Crystal	Space group	Method	Theoretical smallest valence-to-conduction band separation at the same k-point [eV]	Theoretical band gap including spin-orbit coupling [eV]
Ba₂RhO₃F	P4/nmm, tetragonal	HSE06	2.16	1.56